HgCo(SeCN)4 [I-4, no. 82] was studied in r2SCAN, where its magnetisation μ0M equals 0.11 T. TiCuGaGe [P4/nmm, no. 129] was studied in r2SCAN, where its Im ε_inter at ħω = 3 eV equals 16 and its Im ε_inter at ħω = 5 eV equals 9.2. Within r2SCAN, Mg2RhZn [Cmcm, no. 63] is found to have a hyperbolic bandwidth of 0.00 eV and a mean imaginary dielectric constant ε₂ due to interband transitions at wavelengths of 800 to 2500 nm of 30. Mn [Im-3m, no. 229] was studied in r2SCAN, where its stiffness coefficient c11 equals 114 GPa, its stiffness coefficient c12 equals 62.1 GPa and its stiffness coefficient c44 equals 88.9 GPa.